Computed values

r²SCAN gives Cs₂RbInI₄ (P2/m, no. 10) an energy of formation of -1.56 eV per atom.